According to PET-OMat-S (machine-learned potential), Y4PdPtN4 [Cmmm] has a formation energy per atom of -1.5 eV per atom.

At the hybrid DFT (HSE06) level, Ta3Fe [Pm-3n] shows a formation energy per atom of 0.3 eV per atom.

At the WC level, LiMgPdSn [P4222] (remark: doubtful: it includes the strain energy of another functional's geometry) shows a formation energy per atom of -0.5 eV per atom.

At the r²SCAN+D3(BJ) level, C17H15PO4 [P1] shows a formation energy per atom of -0.3 eV per atom.